| formula | space group | case | method | remark | result |
|---|---|---|---|---|---|
| indium(II) oxide | P63/mmc | (10-10) facet | DFT-r2SCAN | - | work function Φ 4.42 eV |
| ThMo6Te3Se5 | R3 | - | r²SCAN+rVV10 | - | V/N 22.3 Å³ per atom |
| Al2CN2W | R3m | - | r²SCAN, from the optical spectrum | - | Drude plasma frequency 2.33 eV |
| MgVSiO4 | P4122 | - | r²SCAN+U | - | shear modulus of elasticity 116 GPa; elastic modulus 292 GPa |
| Zr2NbBeB5 | P3m1 | - | DFT-r2SCAN | - | ρ(300 K) 8.9 micro-ohm cm |
| silver copper iodide (Ag3CuI4) | P-43m | - | r²SCAN+rVV10 | - | ΔHf -0.22 eV per atom |
| intermetallic ZnAl | R-3m | - | DFT-r2SCAN | - | average interband ε2 from 800 to 2500 nm 57.1; average C_abs/V of a small sphere in water (λ = 700–1350 nm) 1.3 μm² per μm³; average C_abs/V of a small sphere in water (λ = 400–700 nm) 3.6 μm² per μm³ |
| HgK2O4Si | I-4 | - | DFT-r2SCAN | with spin-orbit coupling | ΔE vs. competing phases 41 meV per atom |